Computed values

Compound  Symmetry  Functional  Orientationally averaged effective hole mass (harmonic average) [m_e]
MgSnO₂  P4mm  DFT (LDA)  1.700